Computed values

| crystal | space group | case | method | remark | result |
|---|---|---|---|---|---|
| amorphous In-Ga-Zn oxide (In:Ga:Zn = 1:2:1) | - | Ga atom (bonded to 5 O; 3.54 Å from the defect) at interstitial H (charge -1; as a hydroxyl; nearest metals In at 2.5 Å, In at 2.6 Å, In at 2.6 Å, Ga at 2.9 Å and In at 3.0 Å) | HSE06 on r2SCAN geometries | such values missed their lab check; a learned potential made the glass; it may ionize in a larger cell; metals trap two of the electrons, and in HSE06 such forms are almost never as stable as charge +1; includes a lasting rearrangement of the glass | NQCC C_Q for Ga-71 -28.7 MHz |
| α-cristobalite SiO₂(101) surface with 4.9 single silanol groups per nm² | - | band of the Si-H stretch of SiH3 bonded to O (3 modes per cell) at the reacting site after the step O-H* + SiH3(NiPr2) → O-SiH3* + HNiPr2, simulation cell of 1.6 nm² | DFT (PBEsol) | not checked against measurements; the product may have lower forms | IR intensity per cell with the field normal to the surface 40 km/mol |
| otherwise H-terminated Ge(001)-2×1 | - | band of the Ge-H stretch of GeH bonded to two Ge (one mode per cell) at the reacting site after the step GeH3* → GeH* + H2(g) (at the two atoms of one dimer (Ge-GeH3 and Ge-H)), simulation cell of 2.6 nm² | rev-vdW-DF2 | the product may have lower forms | average length of the bonds undergoing the stretching vibration 1.624 Å |
| zinc-blende Si₀.₅Ge₀.₅ | No. 216 | defect pair of a Ge vacancy and Si-site Sb, ordered-alloy cell, N↑ − N↓ equivalent to 0 μB with defect charge -1 and 1 μB with defect charge -2 | HISS | it has rearranged away from the named sites; the same atoms are lower as another defect; this method missed its lab check | charge-state transition level (-2/-1) referenced to the VBM 0.71 eV; charge-state transition level (-2/-1) under the CBM 0.65 eV |
| 1,3-dimethylimidazol-2-ylidene adsorbed on amorphous Al2O3 with 7.2 OH per nm² | - | molecularly adsorbed at 0.90 per nm² | ωB97M-V//r2SCAN+rVV10 | not checked against measurements; one small patch, and a learned potential made the glass; the surface is metastable, as it has a lower form | adsorption energy (negative if bound) -1.93 eV |
| CH₃ adlayer on the Rh(111) surface | - | A = 1.01 nm² | rev-vdW-DF2 | a forced packing, past saturation | average E_ads at 10.9 adsorbates/nm², negative for exothermic adsorption -1.59 eV; average E_ads at 11.9 adsorbates/nm², negative for exothermic adsorption -1.40 eV |
| dissociative electron capture by SiCl(OH)₂ in the gas phase giving SiCl(OH) + OH⁻ | - | - | PBE0-D3(BJ)//ωB97X-D3(BJ) | not checked against measurements | thermochemical threshold at 0 K 1.89 eV |
| bare Ru(0001) | - | reaction Ru(EtCp)2 → C14H17Ru* + H* (by C-H scission; Ru(EtCp)2 = bis(ethylcyclopentadienyl)ruthenium), 1.01 nm² cell | optB88-vdW//r2SCAN+rVV10 | r2SCAN+rVV10 missed its lab check on barriers; a higher saddle may lie on the way; crowded by its periodic images; the adsorbed molecule has a nearly broken bond | activation barrier from the adsorbed state 0.50 eV |